Task: estimate the HSE06 result for Sr4SiGeO8 in No. 22.
Answer: formation energy per atom -2.8 eV atom⁻¹

Task: estimate the r2SCAN result for Y4GaSi3 in Cm.
Answer: formation energy per atom -0.9 eV atom⁻¹

Q: What does GAM give for HfNbBN in No. 160?
A: The formation energy per atom is -0.5 eV atom⁻¹.

Q: What does r2SCAN give for Sn4CdPbS2Te4 in No. 8?
A: The formation energy per atom is -0.4 eV atom⁻¹.

Task: estimate the PBEsol+D3(BJ) result for indium disilicate in No. 12 (remark: doubtful: it includes the strain energy of another functional's geometry).
Answer: formation energy per atom -2.4 eV atom⁻¹

Task: estimate the HSE06 result for CuPdZnGa in No. 216 (remark: doubtful: it includes the strain energy of another functional's geometry).
Answer: formation energy per atom -0.4 eV atom⁻¹

Task: estimate the r2SCAN result for Mg5ScPd3Zn3 in Imm2.
Answer: formation energy per atom -0.5 eV atom⁻¹

Task: estimate the PET-OMat-S (machine-learned potential) result for GaAl2As2Sb in No. 8.
Answer: formation energy per atom -0.3 eV atom⁻¹